Calculated properties

r2SCAN+rVV10 gives KSb2Se4 (P-1) a G-modulus of 9 GPa and an E-modulus of 25 GPa.
r2SCAN+rVV10 predicts that orthorhombic HfSnS3 (Pnma, No. 62) has a G-modulus of 21 GPa and an E-modulus of 53 GPa.
r²SCAN gives BeB2S4 (Pc) a G-modulus of 74 GPa and an E-modulus of 174 GPa.
r²SCAN gives cubic CoN (F-43m, No. 216) a G-modulus of 56 GPa and an E-modulus of 152 GPa.
r²SCAN predicts that rhombohedral La2Ir3Al (R-3m, No. 166) has a G-modulus of 51.1 GPa and an E-modulus of 137 GPa.
r2SCAN+rVV10 gives PbBi3Sb6 (R3m) a G-modulus of 14 GPa and an E-modulus of 37 GPa.
r2SCAN+U gives monoclinic Cu2Pa4O11 (C2/c, No. 15) a G-modulus of 42.6 GPa and an E-modulus of 116 GPa.
r²SCAN predicts that tetragonal Hf3Ti2SiO12 (I41/a, No. 88) has a G-modulus of 40 GPa and an E-modulus of 112 GPa.
r²SCAN predicts that tetragonal DyCoGa5 (P4/mmm, No. 123) has a G-modulus of 63 GPa and an E-modulus of 155 GPa.
r²SCAN predicts that orthorhombic Y2O2S (Immm, No. 71) has a G-modulus of 36 GPa and an E-modulus of 97 GPa.
r²SCAN predicts that cubic Rb2MoO4 (Fd-3m, No. 227) has a G-modulus of 19 GPa and an E-modulus of 50 GPa.
r²SCAN predicts that hexagonal HfS (P63/mmc, No. 194) has a G-modulus of 83 GPa and an E-modulus of 209 GPa.
r2SCAN+rVV10 gives SrPbNdCoTi2O9 (P3c1) a G-modulus of 95 GPa and an E-modulus of 247 GPa.
r²SCAN gives tetragonal BaAgO2 (P4/mmm, No. 123) a G-modulus of 51 GPa and an E-modulus of 129 GPa.
GGA-PBEsol gives LiNb2Zn (P4/nmm) a G-modulus of 20 GPa and an E-modulus of 54 GPa.
r2SCAN+rVV10 gives BiInGe2Te6 (R3) a G-modulus of 15 GPa and an E-modulus of 37 GPa.